Calculated properties

Calculations on Al₃AsP₂O₁₂ in C2 with PBE (remark: doubtful: it includes the strain energy of another functional's geometry) yield a mixing energy relative to AlAsO₄ and AlPO₄ in the P3121 structure of 0.829 meV/atom.